Formula	Space group	System	Functional	Remark	Result
SrIn2P2	P6_3/mmc	-	r²SCAN+rVV10	-	G 38 GPa; Young's modulus 94.5 GPa
GdZnGaGe2	P3m1	-	r2SCAN meta-GGA	-	calculated E_g 0.00 eV
Zr2Se3S3	Pm	-	r²SCAN+rVV10	-	incompressibility 38 GPa
Ca5Sb3	P63/mcm	(0001) surface	DFT (PBEsol)	-	surface energy per unit area 0.54 J/m²
chalcopyrite copper gallium selenide	I-42d	-	r2SCAN meta-GGA	-	magnetic moment per atom 0.00 μ_B/atom
BaGa(BO3)F2	P6_3/m	-	the RPA on formation and cohesion (on r²SCAN's orbitals)	-	cohesive energy E_coh from ACFDT-RPA 5.43 eV/atom; RPA energy of formation ΔE_f -3.06 eV/atom
ZrMn6Sn6	P6/mmm	-	r²SCAN+DMFT at 600 K with a fixed double counting, paramagnetic	-	charge gap of the paramagnetic DMFT solution 0.0 eV; maximum instantaneous local moment along a single axis (DMFT) 3.22 μ_B; largest persistent on-site moment along one axis in the paramagnetic DMFT solution 2.87 μ_B
AgRhS2	R3m	-	r2SCAN meta-GGA	-	E_form -0.43 eV/atom
Y2MnRu3	P6_3/mmc	(10-10) facet	r2SCAN meta-GGA	-	surface energy per unit area 1.83 J/m²
ThAu2Cd	Fm-3m	(110) surface	r2SCAN meta-GGA	-	surface energy per unit area 1.10 J/m²
Ti2MoTl	P4/mmm	-	r2SCAN meta-GGA	-	E_form -0.14 eV/atom
V2Mo2O11	R-3m	-	r²SCAN+U	-	G 29 GPa; Young's modulus 75 GPa
Ba2LaFe3O9	P-3m1	(01-12) facet	r2SCAN meta-GGA	may be polar	surface energy per unit area 0.97 J/m²
NbPtGe	Pnma	-	r2SCAN meta-GGA	-	E_form -0.58 eV/atom
Ca4AsBr5	Cmmm	-	diffusion Monte Carlo on cohesion (with LDA's fixed nodes)	-	DMC cohesive energy 3.84 eV/atom
uranyl difluoride	R-3m	-	r2SCAN meta-GGA	-	magnetic moment per atom 0.00 μ_B/atom